First-principles data

With r2SCAN meta-GGA, we obtain for the Ag-P pair (Ag on Cu's site and P on Cu's site) in Cu in Fm-3m (108-site supercell, 4.38 Å apart, on lattice sites 4.37 Å apart, sharing 2 host neighbours) a shortest P-Cu distance of 2.50 Å and a displacement of P off the lattice site of 0.01 Å.